DFT results

| Formula | Space group | System | Method | Remark | Result |
|---|---|---|---|---|---|
| rhombohedral BaPt2CuGa4 (10-10) | R-3m, no. 166 | 4.9 Å film | rev-vdW-DF2 | doubtful | mean density of states in a window of roughly ±0.2 eV centred on EF 0.417 states/eV per atom |
| monoclinic PdAu6In2 (1 0 0) | C2/m, no. 12 | 8.9 Å film | HSE06 | doubtful | mean density of states in a window of roughly ±0.2 eV centred on EF 0.223 states/eV per atom |
| rhombohedral InTeS2 (10-10) | R-3m, no. 166 | 5.4 Å film | LDA | doubtful | mean density of states in a window of roughly ±0.2 eV centred on EF 0.482 states/eV per atom |
| triclinic Pt4Cu5Ge | P-1, no. 2 | - | r2SCAN+rVV10+SOC | - | mean density of states in a window of roughly ±0.2 eV centred on EF 0.313 states/eV per atom |
| AuSn4 | - | (010)-oriented film, about 12 Å thick, with Sb for the outermost Sn | SOGGA | doubtful | mean density of states in a window of roughly ±0.2 eV centred on EF 0.674 states/eV per atom |
| orthorhombic Ti2Ga | Cmcm, no. 63 | - | mBEEF | - | mean density of states in a window of roughly ±0.2 eV centred on EF 0.896 states/eV per atom |
| tetragonal TiNbMnRu (1 1 0) | P4mm, no. 99 | 6.4 Å film | r2SCAN+rVV10 | doubtful | mean density of states in a window of roughly ±0.2 eV centred on EF 0.729 states/eV per atom; spin polarization ratio near the Fermi energy -28.99 %; maximum local spin moment 3.361 Bohr magnetons |
| hexagonal SrCuAs | P63/mmc, no. 194 | - | LDA | - | mean density of states in a window of roughly ±0.2 eV centred on EF 0.105 states/eV per atom |
| CaMg5Cu2 | Immm | (010) surface, 12.3 Å film | r2SCAN+rVV10 | doubtful | mean density of states in a window of roughly ±0.2 eV centred on EF 0.574 states/eV per atom |
| hexagonal Ti4CuGaN2 (11-20) | P-6m2, no. 187 | 4.4 Å film | LDA | - | mean density of states in a window of roughly ±0.2 eV centred on EF 0.858 states/eV per atom |
| Sr2BiF2 | I4/mmm | (101) surface, 15.5 Å film | SOGGA | - | mean density of states in a window of roughly ±0.2 eV centred on EF 0.101 states/eV per atom |
| Mn3Ga | - | (10-10)-oriented film, about 9 Å thick, with Zn for the outermost Ga | PBEsol | doubtful | mean density of states in a window of roughly ±0.2 eV centred on EF 0.973 states/eV per atom; spin polarization ratio near the Fermi energy -20.48 %; maximum local spin moment 2.363 Bohr magnetons |
| tetragonal SrAgCu (1 0 0) | I-4m2, no. 119 | 8.5 Å film | HSE06 | - | mean density of states in a window of roughly ±0.2 eV centred on EF 0.458 states/eV per atom |
| CoPd2 | C2/m | (100) surface, 9.7 Å film | HISS | doubtful: the cells may be in different spin or electronic states, so their differences needn't come from the stated change | mean density of states in a window of roughly ±0.2 eV centred on EF 0.258 states/eV per atom; spin polarization ratio near the Fermi energy -19.77 %; maximum local spin moment 2.529 Bohr magnetons |
| Sc5Bi | Cmmm | - | HSEsol+SOC | - | mean density of states in a window of roughly ±0.2 eV centred on EF 1.069 states/eV per atom |
| orthorhombic RuB2 (1 0 0) | Pmmn, no. 59 | 10.0 Å film | HSE06 | - | mean density of states in a window of roughly ±0.2 eV centred on EF 0.184 states/eV per atom |
| D019 MoIr3 (0001) | - | 8.7 Å film | WC | - | mean density of states in a window of roughly ±0.2 eV centred on EF 0.780 states/eV per atom |
| Sc2PdCu2 | P4/mbm | (100) surface, 13.7 Å film | HSEsol | - | mean density of states in a window of roughly ±0.2 eV centred on EF 0.529 states/eV per atom |
| Ti2TaBi | P4/mmm | (110) surface, 7.4 Å film | r2SCAN | - | mean density of states in a window of roughly ±0.2 eV centred on EF 1.090 states/eV per atom |
| ordered YPt2In0.5Al0.5 | - | (10-10)-oriented film, about 8 Å thick | MS0 | - | mean density of states in a window of roughly ±0.2 eV centred on EF 0.465 states/eV per atom |
| orthorhombic BaAg (0 1 0) | Pnma, no. 62 | 7.3 Å film | SOGGA | - | mean density of states in a window of roughly ±0.2 eV centred on EF 0.730 states/eV per atom |
| Ir3Si | - | (101)-oriented film, about 11 Å thick | PBEsol | - | mean density of states in a window of roughly ±0.2 eV centred on EF 0.784 states/eV per atom |
| tetragonal Ni3AuZn2 (1 0 1) | P4/mmm, no. 123 | 8.0 Å film | AM05 | - | mean density of states in a window of roughly ±0.2 eV centred on EF 0.675 states/eV per atom |
| hexagonal RuZn2Si (10-10) | P63/mmc, no. 194 | 6.9 Å film | PBEsol | doubtful | mean density of states in a window of roughly ±0.2 eV centred on EF 0.468 states/eV per atom |
| tetragonal SrMg2InGe (1 0 0) | I4mm, no. 107 | 9.1 Å film | r2SCAN+SOC | doubtful | mean density of states in a window of roughly ±0.2 eV centred on EF 0.356 states/eV per atom |
| MgZr2Rh | P4mm | (110) surface, 4.6 Å film | HSE06 | doubtful | mean density of states in a window of roughly ±0.2 eV centred on EF 0.555 states/eV per atom |
| tetragonal BaGa3Al (1 0 0) | I4mm, no. 107 | 13.6 Å film | WC | doubtful | mean density of states in a window of roughly ±0.2 eV centred on EF 0.460 states/eV per atom |
| hexagonal Ti2PtNiAl2 | P-6m2, no. 187 | - | HISS | - | mean density of states in a window of roughly ±0.2 eV centred on EF 0.503 states/eV per atom |
| tetragonal Ir3Rh5 | P4/mmm, no. 123 | - | HISS | - | mean density of states in a window of roughly ±0.2 eV centred on EF 0.776 states/eV per atom |
| hexagonal Ti2PtCuAl2 | P-6m2, no. 187 | - | r2SCAN | - | mean density of states in a window of roughly ±0.2 eV centred on EF 0.804 states/eV per atom |
| orthorhombic TiCoAl4 (0 1 0) | Amm2, no. 38 | 3.9 Å film | r2SCAN | - | mean density of states in a window of roughly ±0.2 eV centred on EF 0.643 states/eV per atom |
| SrNi2Sb2 | P4/nmm | (100) surface, 6.7 Å film | HSE06 | - | mean density of states in a window of roughly ±0.2 eV centred on EF 0.436 states/eV per atom |